Computed values

According to ωB97M-V/C-PCM//B3LYP-D4, the aqueous cleavage of the Si-Cl bond of Si(SiH3)3-Cl (a cluster model of silicon after a halogen's etch) by water (helped by F⁻) (direct reaction in 1 M etchant without forming an adduct, 3 extra explicit solvent waters) (remark: this method missed its lab check; the change with temperature is unreliable; rough, as its top isn't a saddle) has a per-bond log10 TST rate (rate in s⁻¹) for 1 M etchant at T = 80 °C of 2.3.
At the PBEsol ΔSCF on r²SCAN+rVV10 geometries level, a C atom (in C5H5; bonded to H and 2 C, and to Ir of the surface; C-C 1.43 to 1.49 Å, C-surface Ir 2.18 Å; one of 4 alike) of the adsorbed product of the step RuCp2 → Ru(C5H5)* + C5H5* on bare Ir(111) surface (θ = 0.98 nm⁻²) (remark: its lab check passed, but had no case like this; the product may have lower forms) shows a C 1s binding energy (referenced to the Fermi level, calibrated to one measured line) of 284.42 eV.
According to r²SCAN, oxygen vacancy with 2 incorporated hydrogen atoms near the interface of amorphous Al2O3 on amorphous InGa3Zn2O8 (d_int = 2.6 Å (in a-InGa3Zn2O8, from interface #1)) (remark: one site in one model; includes a wider rearrangement of the stack; a lower structure may be missing; not checked against measurements) has a passivation energy gain relative to 2 free H atoms (positive = bound), for charge +2 both with and without the added atoms of 5.68 eV and a binding energy of 2 H relative to free atoms (positive = bound), with the Fermi level at the conduction band minimum of amorphous InGa3Zn2O8 of 5.68 eV.
According to r²SCAN on r²SCAN+rVV10 geometries, the adsorbed product of the step OH* + CF3COOH → O2CCF3* + H2O on hydroxylated monoclinic ZrO2(-111) surface (4.5 bridging OH/nm²) (θ = 0.75 nm⁻²) (remark: the product may have lower forms) has a change in the vacuum energy level from the adsorbate-free to the adsorbate-covered surface of 0.41 eV.
At the LAK on r²SCAN geometries level, a Zn atom (neighbours O at 1.79, 1.82 and 2.27 Å; nearest metal Zn at 2.90 Å; 2.9 Å from the defect) at an O vacancy (charge +1; the missing O was bonded to 1 In, 1 Ga and 2 Zn; nearest metals Zn at 2.1 Å, Ga at 2.2 Å, In at 2.4 Å, Zn at 2.9 Å and Zn at 2.9 Å) in low-density amorphous structure of InGaZnO4 at 4.75 grams per cubic centimetre (remark: not checked against measurements; a learned potential made the glass; the isotropic part lacks core polarization; this form is never the stable one in HSE06) shows an isotropic ⁶⁷Zn hyperfine coupling constant of -29.8 MHz, a ⁶⁷Zn hyperfine coupling Axx (smallest-magnitude principal value) of -27.4 MHz, an intermediate-magnitude ⁶⁷Zn A-tensor principal component of -28.4 MHz and a ⁶⁷Zn hyperfine principal value (largest in magnitude) of -33.5 MHz.
At the rev-vdW-DF2//r²SCAN+rVV10 level, the reaction [C7H5O]* + Hf(NMe2)4 → NMe2* + [C7H5O]Hf(NMe2)3* (Hf(NMe2)4 = tetrakis(dimethylamido)hafnium) at a full inhibitor layer of benzaldehyde (bound by benzaldehyde → C7H5O* + ½ H2; 2.5 per nm²) on pristine Ru(0001) (supercell area of 1.57 nm²) (remark: not checked against measurements; from a constrained structure, not a true saddle) shows a transition-state energy referenced to the reactants at infinite separation of 1.68 eV and an energy barrier with respect to the adsorbed state of 2.46 eV.
According to r²SCAN ΔSCF on HSE06 geometries, an O atom (bonded to 2 Si at 1.65 to 1.66 Å with an angle of 138°; 2.3 Å from the defect's centre; 0.1 Å into the Si from the Si/SiO2 interface at the channel's upper face) at a Si dangling bond (backed by two Si and one O) with added Cl (charge 0; 0.2 Å into the Si from the Si/SiO2 interface at the channel's upper face) in a stack of HfO2/SiO2 on a (001)-oriented silicon substrate (remark: atoms' shifts narrowly missed their lab check; one small model of the interface) has an O 1s binding energy shift with respect to the same atom without the defect of 0.17 eV.
At the DD-r²SCAN level, a C atom occupying a N lattice site in β-silicon nitride (N site, CN = 3 (Si), d_avg = 1.73 Å, M = 0 μB (q = +1), 1 μB (q = 0)) (remark: one vibration describes it poorly; such barriers missed their lab check, and real ones can be far lower) shows a classical activation energy for hole capture at charge 0, from the CC diagram of 0.03 eV.
According to HSE06 ΔSCF on r²SCAN+rVV10 geometries, an O atom (bonded to C, and to Hf of the surface; accepting an H bond from O) of intact adsorbed acetylacetone (enol) on hydroxylated monoclinic HfO2 (-111) facet with 2.3 terminal OH and 2.3 μ-OH groups per nm² (θ = 0.76 nm⁻²) (remark: its lab check passed, but had no case like this; at best metastable, as a reacted form is lower; a bond of the surface opens) has an EB(O 1s) (adsorbate-free surface E_vac = 0, calibrated to one experimental line) of 536.08 eV and a ΔBE(O 1s) vs. the substrate peak of 0.88 eV.
According to transition-state theory with Eckart tunneling on PBE0-D3(BJ)//ωB97X-D3(BJ) (ωB97X-V for some structures), the gas-phase reaction MoOF4 + cyclo[NHSiH2NHSiH2] → MoO(cyclo[NSiH2NHSiH2])F3 + HF (second reactant: a molecular model of a silazane ring of two Si; surface modeled: silicon nitride) (remark: not checked against measurements; a structure keeps a stray imaginary mode) has a log10 rate constant (cm3 molecule-1 s-1, 100 °C, high-P limit) of -16.8, a log10 rate constant (cm3 molecule-1 s-1, 200 °C, high-P limit) of -16.4, a log10 rate constant (cm3 molecule-1 s-1, 300 °C, high-P limit) of -16.1 and a log10 rate constant (cm3 molecule-1 s-1, 400 °C, high-P limit) of -15.9.
At the rev-vdW-DF2 level, the reaction Co(acac)2(g) + 3 AlH(CH3)2(g) → CoAl(s) + 2 AlH2(CH3)(g) + 2 CH2CCHCCH(g) + 4 CO(g) + 17/2 H2(g) (acac: acetylacetonate) (remark: this method missed its lab check, putting depositions too far uphill) shows an electronic energy change of the reaction, ΔE of 14.94 eV, a Gibbs free energy change at 200 °C for gaseous reactants and products each at 1 bar of 4.71 eV, a Gibbs free energy change at 300 °C for gaseous reactants and products each at 1 bar of 3.02 eV and a Gibbs free energy change at 400 °C for gaseous reactants and products each at 1 bar of 1.32 eV.
At the r²SCAN+rVV10 level, the reaction MoO2Cl2 → MoO2Cl* + Cl* (dissociative adsorption) on pristine Cu(111) surface (surface supercell of 0.88 nm²) (remark: the saddle covers only a later part of the step) shows a transition-state interatomic distance of the Mo–Cl bond broken in the reaction of 3.16 angstrom and a lower bound on the size of the imaginary frequency along the reaction coordinate at the TS of 89 cm-1.